Formula & Symmetry & Method & Net moment [μB/atom] \\
\hline
Mn$_2$Au$_5$ & C2/m & LDA & 1.18 \\